Calculated properties

transition-state theory on HSE06-D3(BJ)//r2SCAN+rVV10 gives dicarbonyl(cyclopentadienyl)cobalt adsorbed on a-SiO<sub>2</sub> (4.1 OH/nm²) (cell footprint 1.45 nm²) (remark: not checked against measurements; one patch of a glass that a learned potential made; the slab has a lower form) an Arrhenius activation energy E<sub>a</sub>,des for desorption of the intact molecule, T = 250 °C of 0.82 eV, a lg(k<sub>des</sub>/s⁻¹), molecular desorption, T = 150 °C of 7.6, a lg(k<sub>des</sub>/s⁻¹), molecular desorption, T = 250 °C of 9.5, a lg(k<sub>des</sub>/s⁻¹), molecular desorption, T = 350 °C of 10.8 and a lg(k<sub>des</sub>/s⁻¹), molecular desorption, T = 450 °C of 11.7.